Computed values

crystal & case & theory & remark & result \\
\hline
β-ZrF4(100) & ligand transfer F* + SiFCl3 → Cl* + SiF2Cl2, which hands Cl to a top Zr atom (originally bonded to 6 F), 1.54 nm² cell & r2SCAN+rVV10 & this method missed its lab check on barriers & activation barrier relative to the adsorbed state 0.91 eV; ETS relative to the separated reactants 0.17 eV; activation energy of the reverse reaction, measured from the adsorbed products 0.84 eV; overall barrier including desorption (largest rise from any state to a later one) 0.91 eV \\
bare GaAs(110) & C atom (bonded to 3 H and Ga; C-Ga 1.96 Å) of intact adsorbed GaMe3, coverage 0.74 per nm² & HSE06 ΔSCF on r2SCAN+rVV10 geometries & its lab check passed, but had no case like this; at best metastable, as a reacted form is lower & C 1s binding energy (referenced to the vacuum level of the adsorbate-free surface, calibrated to one measured line) 288.14 eV \\
clean Mo(110) & band of the C-H stretch of CH bonded to two C and Co (the higher in wavenumber of 2 such; 3 modes per cell) at the reacting site after the step CoCp(CO)2 → Co(C5H5)(CO)* + CO*, lateral cell size 1.1 nm² & r2SCAN+rVV10 & such values missed their lab check in r2SCAN+rVV10; the product may have lower forms & lower end of the band's harmonic frequency range 3216 cm⁻¹; ω_harm (highest mode of the band) 3235 cm⁻¹ \\
reaction Ru(acac)2(CO)2* → Ru(acac)2(CO)* + CO* on Ru(0001) precovered with 4.4 C2H5 per nm² & 1.59 nm² cell, acac: acetylacetonate & harmonic transition-state theory on r2SCAN+rVV10//rev-vdW-DF2 & the same calculation in rev-vdW-DF2 missed its lab check on clean surfaces' barriers; the layer rearranges into a higher form than its reference, and a lower one may exist; the search may have missed a lower arrangement of the layer; may be too fast, as any rise to the separated fragments isn't counted & log10(kf/s⁻¹) at 200 °C 8.3; log10(kf/s⁻¹) at 300 °C 9.1; log10(kf/s⁻¹) at 400 °C 9.7 \\